Calculated properties

* Ag₂CoGeSe₄ in Pmn2₁, spins up-down-up-down: HISS total magnetic moment per atom 0.00 μB per atom
* TaNbV2O6 in R3: v2-sregTM total magnetic moment per atom 0.40 μB per atom
* IrCoAl₂ in P4/mmm, +3% biaxial strain in the (001) plane: r2SCAN total magnetic moment per atom 0.11 μB per atom
* L21 GdAg₂In, +2.25% shear strain between [110] and [001]: HISS total magnetic moment per atom 1.79 μB per atom
* Fe₂Co₃Ni₂ in R3m, on the lattice of Ru2Co3Ni2: r2SCAN total magnetic moment per atom 1.82 μB per atom
* Ir₄NiCu₅ in P3m1: HSE06 total magnetic moment per atom 0.20 μB per atom
* ZrMnPt2 in I-4m2, spins parallel: PBEsol total magnetic moment per atom 0.90 μB per atom
* Rb4MoS4 in P-43m, +2.4% shear strain between [110] and [001]: HSE06@PBE total magnetic moment per atom 0.22 μB per atom
* CuTiF₆ in P3̄1c: PBEsol total magnetic moment per atom 0.12 μB per atom
* Mn₂Rh₃Ge in P3̄m1, at 3 GPa: r2SCAN total magnetic moment per atom 1.52 μB per atom
* RuAlO₃ in R3̄: v2-sregTM total magnetic moment per atom 0.20 μB per atom
* Ca₂RuBiO₆ in C2/m: MS-PBEl total magnetic moment per atom 0.30 μB per atom